the gas-phase oxidative addition MoCp(CO)(NO) + H2O → MoHCp(OH)(CO)(NO) was studied in transition-state theory with Eckart tunneling on PW6B95-D3(BJ)//ωB97X-D3(BJ) (ωB97X-V for some structures) (remark: the same calculation in ωB97M-V missed its lab check on rates; may be far slower at low pressure), where its log10 of the high-pressure-limit rate constant (cm³ molecule⁻¹ s⁻¹) at 100 °C equals -15.1, its log10 of the high-pressure-limit rate constant (cm³ molecule⁻¹ s⁻¹) at 200 °C equals -14.8, its log10 of the high-pressure-limit rate constant (cm³ molecule⁻¹ s⁻¹) at 300 °C equals -14.6 and its log10 of the high-pressure-limit rate constant (cm³ molecule⁻¹ s⁻¹) at 400 °C equals -14.4.
Within HISS, interstitial oxygen near the interface between amorphous HfO₂ and the underlying amorphous InGaZn₄O₇ (7.1 Å into the amorphous InGaZn4O7 from interface 1, bonded to 1 In + 1 O + 1 Zn at charge 0, bonded to 1 Ga + 1 In + 1 Zn at charge -2, Fermi level at the VBM of amorphous InGaZn4O7, against O2 molecules) (remark: one site in one model; not checked against measurements) is found to have a formation energy of the 0 charge state of 0.69 eV.
Within r²SCAN on r²SCAN+rVV10 geometries, a surface Si atom (bonded to 3 O, and to Cl of the adsorbate; 3.3 Å below the adsorbate-free surface's top heavy atom) beside reacted MoOCl4 (split into Cl3MoO (on O) and Cl (on Si)) on SiO₂ (amorphous, 4.1 surface F per nm²) (adsorbed at a surface density of 0.69 × 10¹⁴ per cm²) (remark: one small patch, and a learned potential made the glass; the surface is metastable, as it has a lower form; other products may be lower) is found to have a Bader charge on Si in the ground state of 3.16 e and a final-state partial charge on Si from Bader analysis, including the charge of the core hole of 3.22 e.
an anatase TiO₂ supercell of 8 formula units with 1 Ti replaced by Sc and 1 H added interstitially (lowest in energy of the arrangements tried, relaxed to σij = 0, Cm space group) was studied in r²SCAN+rVV10 (remark: not checked against measurements), where its average length of the bonds to titanium equals 1.942 Å, its shortest bond distance involving titanium equals 1.876 Å, its effective coordination number of Ti equals 5.8, its maximum displacement of titanium atoms from their ideal sites equals 0.13 Å, its average length of the bonds to scandium equals 2.073 Å and its shortest bond distance involving scandium equals 2.007 Å.
a free-standing (110) film of 8 cation layers cut from polar orthorhombic (Pca21) ZrO2 (polar axis c, bare) was studied in r²SCAN+rVV10 (remark: not checked against measurements; the k-mesh can miss a band edge), where its mean ionization potential (IP) of the top and bottom surfaces equals 5.83 eV, its EA (average of both surfaces) equals 1.85 eV and its theoretical band gap Eg (counting any surface states) equals 4.0 eV.
Within HSE06-D3(BJ)//r²SCAN+rVV10, the reaction Si-H* + MoOF4 → Si-(MoOF4·H)* on H-terminated Si(100)-(2×1), one H per surface dimer atom (in-plane cell area 1.18 nm²) (remark: r2SCAN+rVV10 missed its lab check on barriers; its electronic state is in doubt) is found to have a TS energy relative to separated reactants of 0.74 eV.
HfCp2Cl2 adsorbed on hydroxylated monoclinic HfO2(-111), with 2.3 terminal OH and 2.3 bridging OH per nm² (molecular adsorbate, areal density 0.76 nm⁻²) was studied in r²SCAN+rVV10 (remark: not checked against measurements), where its binding energy to the surface (negative if bound) equals -1.62 eV.
yttrium monosilicide (space group Cmcm, #63) (at stoichiometry) was studied in PBEsol + transition-state theory with r²SCAN vibrations (remark: the same calculation in r2SCAN missed its lab check on diffusion in compounds; a lower path may exist), where its -d ln D/d(1/kBT) at 300 °C, D being the net-transport (not tracer) diffusivity of Si along a equals 4.18 eV, its log10 of the mass-transport (non-tracer) diffusion coefficient of Si along the a axis in cm²/s at 100 °C equals -56.6, its log10 of the mass-transport (non-tracer) diffusion coefficient of Si along the a axis in cm²/s at 300 °C equals -36.9 and its log10 of the mass-transport (non-tracer) diffusion coefficient of Si along the a axis in cm²/s at 400 °C equals -31.4.